Within r²SCAN molecular dynamics, the recoil ejection of GeCl from the surface of initially bare Ge(100), with buckled dimers (p(2×2)), then modified (added HCl: 3.1 per nm²) (kick along the outward normal to the group GeCl as a whole, which has 3 Ge-Ge bonds to the surface and whose Ge lies 2.03 Å below the highest atom, 1.28 nm² cell at 0 K, one trajectory after a recoil of 6.964 eV) is found to have a force on the GeCl group directed back towards the surface at 16.19 fs of 2.89 eV/Å, a force on the GeCl group directed back towards the surface at 31.59 fs of 3.48 eV/Å, a force on the GeCl group directed back towards the surface at 51.39 fs of 1.92 eV/Å, a force on the GeCl group directed back towards the surface at 73.39 fs of 1.16 eV/Å, a force on the GeCl group directed back towards the surface at 97.59 fs of 1.05 eV/Å and a force on the GeCl group directed back towards the surface at 128.39 fs of 0.92 eV/Å.